Computed values

formula, symmetry, system, functional, remark, result
CoNi3Si8, Cmmm, -, PBEsol, -, density of states within about 0.4 eV of the Fermi level 0.191 states/eV per atom
RbYCdN2, P-4m2, -, HSE06, -, calculated smallest direct gap 2.088 eV
potassium strontium vanadate (KSrVO4), Pnma, -1.5% (100) biaxial strain, rSCAN, -, hole mass (harmonic mean over directions) 2.181 m_e
WTi2VO8, C2/m, +0.5% (010) biaxial strain, PBE, -, lattice constant a 9.444 Å; lattice constant b 5.913 Å; lattice constant c 4.722 Å; density 5.776 g/cm³; mean distance to the nearest neighbour 1.960 Å; shortest distance from O to its first shell of neighbours 1.940 Å
γ''-iron mononitride, -, uniaxially strained by +0.8% along [110], optB88-vdW, -, lowest optical phonon at the zone centre (negative if imaginary) 634.4 cm⁻¹
Na6CuCrF12, R-3, -, PBE+U, -, largest spin moment on one atom 2.910 μB
AuMnV2O7, C2, -, PBE, doubtful, calculated band gap 0.52 eV
NbMoV2O8, Pmmm, -0.8% (001) biaxial strain, PBE, -, longest distance from Nb to its first shell of neighbours 1.988 Å; strain normal to the (001) plane 0.331 %
Sn2GeTe3, P-3m1, -, MACE-MPA-0 (machine-learned potential), -, volume 30.7 Å³ per atom
Ag2In3, C2/m, -, PBEsol, "doubtful: the k-mesh, or the interpolation on it, may be too coarse", lattice constant a 5.756 Å; lattice constant b 3.211 Å; lattice constant c 11.56 Å; mean distance to the nearest neighbour 2.891 Å; β of the conventional cell 98.93 °; shortest distance from In to its first shell of neighbours 2.890 Å
ordered Mg0.125Zn0.875S0.75Se0.25, P3m1, -3% (0001) biaxial strain, r2SCAN, -, calculated smallest direct gap 2.081 eV
HfPtSi2, Pmn21, -2.4% (001) biaxial strain, PW91, -, density of states within about 0.2 eV of the Fermi level 0.310 states/eV per atom
barium aluminum tantalate (Ba2AlTaO6), P4/mmm, sheared by +1.8% between the [100] and [001] axes, r2SCAN, -, calculated smallest direct gap 1.679 eV
TiNbN2, P-6m2, -, PET-OMAD-S (machine-learned potential), without LO-TO splitting, highest zone-center phonon frequency 626 cm⁻¹
PtCu5, P-3m1, -, MACE-MPA-0 (machine-learned potential), -, formation energy -0.04 eV per atom
ordered EuS0.5Te0.5, P4/mmm, -, TPSS, -, largest spin moment on one atom 6.509 μB
lithium nickel oxide (LiNiO2), P4/mmm, +0.75% (110) biaxial strain, SevenNet-0 (machine-learned potential), -, "energy relative to the unstrained cell 0.769 meV/atom; mean in-plane stress, positive in tension 1.945 GPa"
ordered LiTa0.5Nb0.5O3, C2/c, -, MACE-MPA-0 (machine-learned potential), -, highest zone-centre vibration of the computed cell 726.0 cm⁻¹; energy relative to the C2 order -0.001 meV/atom
Cd5ZnS6, R3, -, WC, -, calculated smallest direct gap 1.347 eV
germanium carbide (GeC), P3m1, -, r2SCAN, -, calculated band gap 2.15 eV
Pb2TiTaO6, P4/mmm, -, HSE06, doubtful, net magnetic moment 0.00 μB per atom
ordered Sr0.5Ca0.5Co2As2, C2/m, -, PBEsol, -, volume 16.5 Å³ per atom
MgRh2Al, Fm-3m, -, PBEsol, -, density of states within about 0.2 eV of the Fermi level 0.278 states/eV per atom; mean Fermi velocity 8.332 10⁵ m/s
PbCaFeBiO6, F-43m, -, PBE, doubtful, density of states within about 0.2 eV of the Fermi level 0.265 states/eV per atom; spin polarisation near the Fermi level -80.19 %
C49 hafnium disilicide, -, -, PBEsol, -, density of states within about 0.2 eV of the Fermi level 0.221 states/eV per atom; shear modulus (Hill average) 102.3 GPa; Young's modulus (Hill average) 246.5 GPa; energy relative to the Fddd structure -47.32 meV/atom; Poisson's ratio (Hill average) 0.205; longitudinal speed of sound in a polycrystal 5.801 km/s
Hf6GaSn, P-6m2, -, PBE, -, density of states within about 0.2 eV of the Fermi level 0.569 states/eV per atom
ordered Ge0.875Si0.125, Pmm2, -1.5% (100) biaxial strain, HSE06, "doubtful: the step to a band edge, which was taken from another method's bands, may not hold here", calculated band gap 0.69 eV
Cs2MnTe2, Ibam, -, LDA, -, calculated band gap 0.82 eV
ScSn3N4, Pm-3m, -, PBE, without LO-TO splitting, highest zone-center phonon frequency 314 cm⁻¹
BiTiO3, R3m, -, r2SCAN, -, lattice constant a 5.622 Å; lattice constant c 6.959 Å; density 7.973 g/cm³; mean distance to the nearest neighbour 2.036 Å
ordered Sn0.5Ge0.25Si0.25, R3m, +2.4% (0001) biaxial strain, PBEsol, -, volume 29.3 Å³ per atom
TaMoAs2Cl2, Cm, -, PBE+D3(BJ), -, volume 18.5 Å³ per atom